Calculated properties

Formula; Case; Theory; Remark; Result
aqueous etch step in which OH⁻ breaks the Si-N bond of SiF₂-NH in silicon nitride modeled as the ring cluster SiF₂NH(SiH₂NH)₃; with 3 extra explicit water molecules and 1 M etchant, via an associative route; LC-ωPBE-D3(BJ)/SMD//B3LYP-D4; "this method missed its lab check; the change with temperature is unreliable; ωB97M-V's Si-N barriers are far below those from measured etch rates"; log10 of the reaction rate per bond in 1/s from the Eyring equation at 80 °C with 1 M etchant 3.7
Si-Si bond cleavage in SiH(OSiH₃)(SiH₃)-SiH₃ (a cluster model of the native oxide on silicon) by NH₂O⁻ in aqueous solution; with 3 extra explicit water molecules and 1 M etchant, via an associative route; LC-ωPBE-D3(BJ)/SMD//B3LYP-D4; "this method missed its lab check; the change with temperature is unreliable"; log10 of the reaction rate per bond in 1/s from the Eyring equation at 80 °C with 1 M etchant 3.0
attack of HF(aq) that breaks the Si–N bond of Si(OH)₃-NHSi(NH₂)₃ (a cluster representing silicon nitride); with 3 extra explicit water molecules and 1 M etchant, via an associative route; LC-ωPBE-D3(BJ)/SMD//B3LYP-D4; "this method missed its lab check; the change with temperature is unreliable; ωB97M-V's Si-N barriers are far below those from measured etch rates"; log10 of the reaction rate per bond in 1/s from the Eyring equation at 80 °C with 1 M etchant 5.1
the aqueous cleavage of the Ge-Ge bond of Ge(OH)3-GeH3 (a cluster model of germanium) by acid hydrolysis with H3O⁺; 3 further explicit waters, etchant at 1 mol/L, associative path; ωB97M-V/C-PCM//B3LYP-D4; "this method missed its lab check; the change with temperature is unreliable; probably too high, as the hydronium must stay beside the bond; ωB97M-V's barriers for Ge and SiGe are far above those from measured etch rates"; "log10 of the reaction rate per bond in 1/s from the Eyring equation at 80 °C with 1 M etchant -23.8; log10 of the reaction rate per bond in 1/s from the Eyring equation at 160 °C with 1 M etchant -19.1"
Ge–Si bond cleavage in Ge(SiH₃)₂(OH)-SiH₃ (SiGe cluster model) by OH⁻ and N(CH₃)₄⁺ in aqueous solution; reactants plus 3 explicit H2O, preformed etchant complex conc. 1 M, associative mechanism; r2SCAN-D4/SMD//B3LYP-D4; "this method missed its lab check; the change with temperature is unreliable; ωB97M-V's barriers for Ge and SiGe are far above those from measured etch rates"; log10 of the reaction rate per bond in 1/s from the Eyring equation at 80 °C with the preassociated etchant complex at 1 M -1.6
reaction of aqueous HF₂⁻ with SiH₂(SiH₃)-Br (a cluster model of Si after halogen etching) that breaks the Si-Br bond; with 3 extra explicit water molecules and 1 M etchant, via an associative route; PBE0-D3(BJ)/SMD//B3LYP-D4; "this method missed its lab check; the change with temperature is unreliable; rough, as its top isn't a saddle"; log10 of the reaction rate per bond in 1/s from the Eyring equation at 80 °C with 1 M etchant 7.1
the aqueous cleavage of the Si-O bond of SiH(SiH3)2-OH (a cluster model of silicon) by OH⁻; 3 further explicit waters, etchant at 1 mol/L, associative path; r2SCAN-D4/SMD//B3LYP-D4; "this method missed its lab check; the change with temperature is unreliable"; log10 of the reaction rate per bond in 1/s from the Eyring equation at 80 °C with 1 M etchant 4.8
aqueous-phase oxidation of the Ge-Ge bond of GeH(GeH₃)₂-GeH₃ (Ge cluster model) by PAA + HF; 3 more explicit waters, c(etchant) = 1 mol/L, etchant preassembled, oxidation in one step; LC-ωPBE-D3(BJ)/SMD//B3LYP-D4; "this method missed its lab check; the change with temperature is unreliable; B3LYP-D4 and ωB97M-V disagree, so the saddle may be misplaced; ωB97M-V's barriers for Ge and SiGe are far above those from measured etch rates"; log10 of the reaction rate per bond in 1/s from the Eyring equation at 80 °C with the preassociated etchant complex at 1 M -13.4
breaking of the germanium-germanium bond in GeH₂(GeH₃)-GeH₃ (a molecular model of germanium) by the HF₂⁻ ion in water; cluster-continuum, 1 added explicit waters, etchant at 1 M, direct pathway without adduct intermediate; r2SCAN-D4/SMD//B3LYP-D4; "this method missed its lab check; the change with temperature is unreliable; a lower path may exist; with so few waters the barrier may be far off; ωB97M-V's barriers for Ge and SiGe are far above those from measured etch rates"; log10 of the reaction rate per bond in 1/s from the Eyring equation at 80 °C with 1 M etchant -9.6
the aqueous oxidation of the Si-H bond of Si(SiH3)F2-H (a cluster model of silicon) by HO2⁻; 3 further explicit waters, etchant at 1 mol/L, multistep oxidation; PBE0-D3(BJ)/SMD//B3LYP-D4; "this method missed its lab check; the change with temperature is unreliable"; log10 of the reaction rate per bond in 1/s from the Eyring equation at 80 °C with 1 M etchant 3.3
aqueous oxidation of the Si-Si bond of Si(OH)3-SiH2BH3⁻ (a cluster model of boron-doped silicon) by HO2⁻; 3 extra explicit H2O, [etchant] = 1 M, multistep oxidation pathway; PBE0-D3(BJ)/SMD//B3LYP-D4; "this method missed its lab check; the change with temperature is unreliable; continuum solvation is poor at so high a charge"; log10 of the reaction rate per bond in 1/s from the Eyring equation at 80 °C with 1 M etchant 2.5
aqueous-phase Ge-O bond scission by HF in the SiGe oxide model cluster Ge(OH)₃-OSiH₃; 1 extra explicit H2O, 1 M etchant, associative mechanism; DLPNO-CCSD(T)/CBS//B3LYP-D4 plus ωB97M-V/SMD solvation; "this method missed its lab check; the change with temperature is unreliable"; log10 of the reaction rate per bond in 1/s from the Eyring equation at 80 °C with 1 M etchant 2.5
wet-etch step in which HF in water breaks the Al-N bond of the AlN cluster model Al(OH)F(H₂O)-NHAl(OH)₂(H₂O); 3 additional explicit H₂O, etchant at 1 mol L⁻¹, path starting with binding of the new group at the metal center; LC-ωPBE-D3(BJ)/SMD//B3LYP-D4; "this method missed its lab check; the change with temperature is unreliable; the metal has fewer neighbors than in many solids, so may react far more easily than its film; the metal may hold too few waters; ωB97M-V's barriers on metals are below measured ones; forms with a further bridge, which can be much lower, were left out"; log10 of the reaction rate per bond in 1/s from the Eyring equation at 80 °C with 1 M etchant 3.8
aqueous oxidation of the Si-Si bond of Si(NH2)3-SiH3 (a cluster model of silicon-rich nitride) by HO2⁻; 3 extra explicit H2O, [etchant] = 1 M, multistep oxidation pathway; r2SCAN-D4/SMD//B3LYP-D4; "this method missed its lab check; the change with temperature is unreliable"; log10 of the reaction rate per bond in 1/s from the Eyring equation at 80 °C with 1 M etchant 6.0
Si(OSiH₃)₂(NH₂)-NHSiH₃ + H₂PO₄⁻ reaction in water (Si–N cleavage, silicon oxynitride cluster model); with 3 extra explicit water molecules and 1 M etchant, via an associative route; LC-ωPBE-D3(BJ)/SMD//B3LYP-D4; "this method missed its lab check; the change with temperature is unreliable; probably overstates the barrier, as another protonated group would leave first; ωB97M-V's Si-N barriers are far below those from measured etch rates"; "log10 of the reaction rate per bond in 1/s from the Eyring equation at 80 °C with 1 M etchant 5.2; log10 of the reaction rate per bond in 1/s from the Eyring equation at 160 °C with 1 M etchant 4.6"
OH⁻ etching of the Si-H bond of the SiH(CH₃)₂-H cluster (model for H-rich SiC or SiCO) in water; with 3 extra explicit water molecules and 1 M etchant, via an associative route; DLPNO-CCSD(T)/CBS//B3LYP-D4 plus ωB97M-V/SMD solvation; "this method missed its lab check; the change with temperature is unreliable"; log10 of the reaction rate per bond in 1/s from the Eyring equation at 80 °C with 1 M etchant -0.9